We ran DFT-PBEsol on B diffusion along the Σ19 (116)[1-10] symmetric tilt grain boundary in bcc W (remark: the same calculation in r2SCAN missed its lab check) and found that its segregation energy referenced to the solute's lowest-energy site in bulk W (negative values favor segregation) is -4.04 eV.